First-principles data

Within PBEsol, tetragonal CuLiSO4 (#82) is found to have a density of 3.283 g/cm³, a mean distance to the nearest neighbour of 1.642 Å, a lattice constant a of 4.733 Å, a lattice constant c of 7.520 Å and a mean distance from the Cu site to its 4 nearest neighbours of 2.067 Å.

orthorhombic NbBiO4 (#36) (-0.75% (001) biaxial strain) was studied in r²SCAN, where its hole mass (harmonic mean over directions) equals 1.530 m_e, its energy relative to the unstrained cell equals 1.432 meV/atom and its mean in-plane stress, positive in tension equals -1.914 GPa.

monoclinic ordered CdSnP0.5Sb1.5 (#5) (+1.2% (001) biaxial strain) was studied in MACE-MPA-0+D3(BJ) (machine-learned potential), where its energy relative to the unstrained cell equals 1.151 meV/atom and its mean in-plane stress, positive in tension equals 0.477 GPa.

Within PET-OMat-S (machine-learned potential), Li3GaTe4 (I-42m) is found to have a formation energy of -0.52 eV/atom.

Within PBEsol, rhombohedral Zn2Au4ScMg (#166) (R-3m site ordering, fraction of unlike pairs = 50%) is found to have a density of states within about 0.4 eV of the Fermi level of 0.368 states/eV per atom and an energy relative to the R-3m order with 100% unlike pairs of 17.38 meV/atom.

Within r²SCAN, monoclinic Bi2Na2O2SSe (#8) is found to have a hole mass (harmonic mean over directions) of 1.105 m_e and an energy relative to the P4mm order of 0.555 meV/atom.

orthorhombic CuAg2F4 (#64) (+1% (001) biaxial strain) was studied in PBEsol+DMFT, where its largest lasting moment of a d shell in the paramagnet equals 0.938 μB and its largest instantaneous moment of a d shell equals 0.980 μB.

tetragonal In5AgLa (#123) (-1.5% (001) biaxial strain) was studied in r²SCAN, where its volume equals 25.5 Å³/atom.